Computed values

## ScMo2Fe9 [#166], neutral antisite scandium on the molybdenum sublattice (Sc_Mo), 36-atom cell, from the pure elements
DFT (r2SCAN) results
remark: doubtful: it includes the strain energy of another functional's geometry
formation enthalpy: -0.5 eV

## AuGaSe2 [#84], (101) surface, 17.6 Å film
DFT (PBEsol) results
E_vac − E_CBM: 4.1 eV

## Zr2InC [#166], neutral indium vacancy (V_In), 52-atom cell
hybrid DFT (HSE06) results
average DOS within approximately ±0.4 eV of the Fermi level: 0.282 states/eV per atom

## Nb3WMo2 [Cmmm], (100) surface, 4.5 Å film
hybrid DFT (HSE06) results
average DOS within approximately ±0.2 eV of the Fermi level: 0.835 states/eV per atom

## La4Ga2Al [R-3m], (10-11) surface, 13.3 Å film
DFT (PBEsol) results
surface energy σ: 1.0 J m-2

## V6WGe [Pm-3], Mn substituting for W, 1 in 4
PET-OMat-S (machine-learned potential) results
energy of substitution: -0.6 eV

## SrMgZn2 [#166], (11-20) surface, 9.2 Å film
hybrid DFT (HSE06) results
theoretical energy gap: 0.0 eV

## ScZnGe [#194]
hybrid DFT (HSE06) results
average DOS within approximately ±0.4 eV of the Fermi level: 0.165 states/eV per atom

## AgAl2In3Se8 [#81]
WC results
volume: 26 Å3/atom

## CuSnSbSe3 [P21/m], (010) surface, 8.0 Å film
hybrid DFT (HSE06) results
theoretical direct band gap: 1.157 eV

## cubic cadmium peroxide [#205]
DFT (PBEsol) results
theoretical largest Eg near the Fermi energy: 1.264 eV
theoretical occupied-unoccupied gap: 1.264 eV

## La3Ag3In [#2], neutral boron interstitial (B_i), 28-atom cell, from the pure elements
r2SCAN+D3(BJ)-ATM results
formation enthalpy: 0.5 eV

## CaCoSb2 [#129], (101) surface, 7.8 Å film
r2SCAN+rVV10 results
work function φ: 4.5 eV

## Nb4C2SiGe [P-6m2]
DFT (r2SCAN) results
average DOS within approximately ±0.4 eV of the Fermi level: 0.365 states/eV per atom

## Ti4AlC3 [#194], nickel substitutional on aluminum (Ni_Al), 16.7% Ni
DFT (PBEsol) results
average DOS within approximately ±0.4 eV of the Fermi level: 0.356 states/eV per atom

## Mn3Rh2Pt [P-3m1]
hybrid DFT (HSE06) results
magnetic moment: 2.4 μ_B/atom

## NbSn2 [#139], (100) surface, 7.3 Å film
DFT (PBEsol) results
surface energy σ: 1.6 J m-2

## Ti4AuC2As [P-6m2], neutral C vacancy, 32-atom cell
OFR2 results
average DOS within approximately ±0.4 eV of the Fermi level: 0.671 states/eV per atom

## CrRh3 [Pm-3m], Cd substituting for Cr, 1 in 8
hybrid DFT (HSE06) results
average DOS within approximately ±0.4 eV of the Fermi level: 0.717 states/eV per atom
DOS spin polarization near EF: 20.99 %
total magnetization of the cell: 14.7 μB
largest atomic spin magnetic moment: 3.446 μB

## UBi2O6 [#164], (11-20) surface, 7.7 Å film
r2SCAN+D4 results
remark: doubtful: it includes the strain energy of another functional's geometry
surface energy σ: 0.7 J m-2

## InAlAsSb [#31], (100) surface, 19.5 Å film
SG4 results
ionization potential (IP): 4.7 eV

## Ruddlesden-Popper Ba2ZrO4, indium substitutional on zirconium (In_Zr), 1 in 5
hybrid DFT (HSE06) results
energy of substitution: 8.4 eV

## Mg2Zn5Te7 [#44], neutral zinc vacancy (V_Zn) (site 2 of 3), 28-atom cell, from the pure elements
DFT (PBEsol) results
remark: doubtful
formation enthalpy: 2.4 eV

## Fe2Pt2Pd5 [C2/m], (100) surface, 8.2 Å film
vdW-DF results
work function φ: 4.7 eV

## HfZrNbN3 [P-6m2], Sn substituting for Hf, 1 in 8
r2SCAN+SOC results
average DOS within approximately ±0.4 eV of the Fermi level: 0.267 states/eV per atom

## MnFe4 [#166]
DFT (PBEsol) results
average DOS within approximately ±0.2 eV of the Fermi level: 1.082 states/eV per atom
DOS spin polarization near EF: 47.85 %
largest atomic spin magnetic moment: 2.059 μB

## HfNi2Si2 [#139], manganese substitutional on silicon (Mn_Si), 1 in 10
PBEsol+DMFT results
largest screened d-shell local moment in the paramagnetic phase: 3.117 μB
largest equal-time local magnetic moment of any d shell: 3.379 μB

## In2Se (indium(I) selenide) [#194], (0001) surface, 5.6 Å film
DFT (r2SCAN) results
ionization potential (IP): 4.9 eV

## CsRb2LaF6 [#12], (010) surface, 7.0 Å film
r2SCAN+SOC results
E_vac − E_CBM: 0.8 eV

## YIn7 [#225], neutral antisite indium on the yttrium sublattice (In_Y), 32-atom cell, Y-rich
r2SCAN+D3(BJ) results
remark: doubtful: it includes the strain energy of another functional's geometry
formation enthalpy: 2.6 eV

## Y3RhPd2Ga3 [#189]
rVV10 results
average DOS within approximately ±0.4 eV of the Fermi level: 0.687 states/eV per atom

## Ag3In5Sn [#8]
r2SCAN+SOC results
average DOS within approximately ±0.4 eV of the Fermi level: 0.378 states/eV per atom